MnCuGa (space group P-6m2), (11-20) surface, 6.1 Å film by HSEsol => total magnetic moment per atom 1.37 μB/atom
Fe2CoPd3 (space group P4/mmm), (110) surface, 11.2 Å film by r2SCAN => total magnetic moment per atom 1.59 μB/atom
trigonal MnCu3Al6(11-20) (space group P3m1, trigonal), 8.2-Å-thick slab by PBEsol => total magnetic moment per atom 0.24 μB/atom
trigonal PdNi5(10-10) (space group P-3m1, trigonal), 11.0-Å-thick slab by HSE06 => total magnetic moment per atom 0.78 μB/atom
tetragonal CrFePd6 (space group P4/mmm, tetragonal) by MS-PBEl => total magnetic moment per atom 0.96 μB/atom
orthorhombic YCuMnTe3 (space group Cmcm, orthorhombic) by HSE06 => total magnetic moment per atom 0.83 μB/atom
orthorhombic CoC4N2H4Cl2 (space group Cmmm, orthorhombic), 2D form, layer number N = 1 by r2SCAN => total magnetic moment per atom 0.23 μB/atom
Ir3Co (space group Imm2), (100) surface, 8.1 Å film by vdW-DF-C09 => total magnetic moment per atom 0.42 μB/atom
RhCo2Pt, (100) film, about 7 Å thick, with Ni for the outermost Co by r2SCAN => total magnetic moment per atom 1.06 μB/atom
tetragonal Ti3CrRu4(110) (space group P4/mmm, tetragonal), 10.7-Å-thick slab by r2SCAN => total magnetic moment per atom 0.31 μB/atom
tetragonal CaFeNiSi2(100) (space group I-4m2, tetragonal), 11.6-Å-thick slab by WC => total magnetic moment per atom 0.18 μB/atom
YFe2Ge2 (space group I4/mmm) by HISS (remark: doubtful: the run may have ended in a false, metastable or unconverged electronic or spin state) => total magnetic moment per atom 0.48 μB/atom
tetragonal SrMoF6(110) (space group I4/m, tetragonal), 4.3-Å-thick slab by PBEsol => total magnetic moment per atom 0.25 μB/atom
cubic TiFe2Al(110) (space group Fm-3m, cubic), 6.1-Å-thick slab by PBEsol => total magnetic moment per atom 0.45 μB/atom
tetragonal YMnSiN (space group P4/nmm, tetragonal) by vdW-DF2 => total magnetic moment per atom 0.27 μB/atom
GdCo2B2, (101) film, about 10 Å thick, with Fe for the outermost Co by PBEsol => total magnetic moment per atom 1.39 μB/atom
rhombohedral CoPdNi3(11-20) (space group R3m, rhombohedral), 7.6-Å-thick slab by PBEsol => total magnetic moment per atom 0.84 μB/atom
monoclinic CaRuPb2O6 (space group P21/c, monoclinic) by r2SCAN => total magnetic moment per atom 0.20 μB/atom
TiMnIrZn, film with its surfaces parallel to the (110) planes, roughly 8 angstroms thick by r2SCAN (remark: doubtful) => total magnetic moment per atom 0.73 μB/atom
hexagonal Y3MnAl3Si2 (space group P-62m, hexagonal) by TM (remark: not the ground state) => total magnetic moment per atom 0.23 μB/atom
FePt2Ni8, film with its surfaces parallel to the (100) planes, thickness ≈ 12 Å, indices referred to the ordered cell, Pd substituted for the outermost Pt by PBEsol => total magnetic moment per atom 0.79 μB/atom
trigonal La2Fe3 (space group P-3m1, trigonal) by PBEsol+SOC => total magnetic moment per atom 0.76 μB/atom
tetragonal CrNiN2 (space group I-42d, tetragonal) by LDA => total magnetic moment per atom 0.01 μB/atom
ZrRu2Si2, (100) film, about 8 Å thick (on the ordered crystal's own axes), with Ni for the outermost Ru by HSE06 => total magnetic moment per atom 0.08 μB/atom